{"compound": "isolated slab with 6 metal-atom layers built from bulk P42/nmc HfO2 in the (110) orientation", "system": "indexed with a = 3.6 Å, b = 3.6 Å, c = 5.2 Å, coverage of 1 HCl per 26 Å² on each surface", "method": "r2SCAN on r2SCAN+rVV10 geometries", "remark": "not checked against measurements", "bulk energy of the parent phase with respect to monoclinic P21/c bulk [meV per cation]": 147.5}
{"compound": "a free-standing (001) film of 6 cation layers cut from polar orthorhombic (Pca21) ZrO2", "system": "polar axis c, 1×2 cell, with 3 × (OH⁻ added on the positive face and H⁺ added on the negative face) per 53 Å² cell", "method": "LDA on r2SCAN+rVV10 geometries", "remark": "not checked against measurements", "bulk energy of the parent phase with respect to monoclinic P21/c bulk [meV per cation]": 40.1}
{"compound": "isolated slab with 8 metal-atom layers built from bulk P42/nmc Hf0.5Zr0.5O2 in the (112) orientation", "system": "1×2 periodicity, adsorbate-free, plane-by-plane Hf/Zr alternation, hkl relative to a 3.6 × 3.6 × 5.2 Å cell", "method": "PBEsol on r2SCAN+rVV10 geometries", "remark": "not checked against measurements", "bulk energy of the parent phase with respect to monoclinic P21/c bulk [meV per cation]": 106.6}